First-principles data

CoCu2SiSe4 (I-42m); r2SCAN+rVV10 (remark: not the ground state); formation energy per atom -0.35 eV/atom
Cs2La2SSe3 (P3m1), -0.75% biaxial strain in the (0001) plane; PBEsol; strain-induced change in total energy 0.836 meV atom⁻¹; average in-plane stress (tensile positive) -0.530 GPa
CaHfSb (P4/nmm); HSE06; bulk modulus B0 66 GPa
SnPtSe4 (Imma); PBEsol; isotropic shear modulus μ (Hill approximation) 22.83 GPa; E_VRH 56.64 GPa; Poisson's ratio (Voigt–Reuss–Hill average) 0.241; longitudinal sound velocity vl (polycrystalline) 3.098 km/s; transverse elastic wave velocity in the polycrystal 1.810 km/s